compound	symmetry	case	method	remark	surface energy γ [J/m2]	expt.
LiMgCuAl	F-43m	(110) surface	DFT-r2SCAN	-	1.05	-
Mg6Zn7GaTe7Se7	R3	(10-14) surface	DFT-r2SCAN	may be polar	0.54	-
barium peroxide (BaO2)	Pa-3	(100) facet	r2SCAN+rVV10	-	0.37	-
NdMgSi2 (neodymium magnesium silicide)	I4_1/amd	(116) facet	DFT-r2SCAN	-	0.95	-
Ti6Al2O (titanium aluminum oxide)	Fm-3m	(100) facet	DFT-r2SCAN	-	1.99	-
lead aluminate (PbAl2O4)	Ama2	(110) facet	DFT-r2SCAN	-	1.27	-
OsSi2P4	Cm	(100) surface	DFT-r2SCAN	may be polar	1.38	-
TaNb2SnC2 (tantalum niobium tin carbide)	P6_3/mmc	(10-12) facet	DFT-r2SCAN	-	1.61	-
WTaHf3Si3N(10-11) surface	P-6c2	-	DFT-r2SCAN	-	2.37	-
NaNbO3	Pnma	(120) surface	DFT-r2SCAN	-	0.99	-
MoBO3(01-12) surface	R-3c	-	r2SCAN+U	-	1.58	-
gallium oxyhydroxide (GaO(OH))	R3m	(0001) facet	r2SCAN+rVV10	-	0.76	-
radium nitrate (Ra(NO3)2)	Pnma	(001) facet	r2SCAN+rVV10	-	0.27	-
Sr2Mg3Se5	P2/m	(001) surface	r2SCAN+rVV10	-	0.43	-
NiGa2	Fm-3m	(211) surface, no spin	DFT-r2SCAN	perhaps lowered by a distortion	1.26	-
LiC2 (lithium carbide)	P6/mmm	(11-21) facet	DFT-r2SCAN	perhaps lowered by a distortion	0.33	-
α-cobalt(10-10) surface	P6_3/mmc	-	DFT-r2SCAN	-	2.37	Co (β (HCP), P63/mmc): mean surface energy 2.1 J/m²
Cu2Al2O5 (copper aluminum oxide)	Pna2_1	(110) facet	r2SCAN+U	-	1.27	-
CdCu2SiSe4(120) surface	Pmn2_1	-	DFT-r2SCAN	-	0.23	-
Cs6Pb5GaBr18	P-1	(01-2) surface	r2SCAN+rVV10	-	0.21	-
Li3NbS4 (lithium niobium sulfide)	I4_1/amd	(100) facet	r2SCAN+rVV10	-	0.49	-
InSn4Te2 (indium tin telluride)	R3m	(0001) facet	DFT-r2SCAN	may be polar	0.06	-
Na6LiAl3Ge2O12	Pc	(100) surface	DFT-r2SCAN	may be polar	1.92	-
Rb2Ir3Ge2As	Cmcm	(010) surface	DFT-r2SCAN	-	0.24	-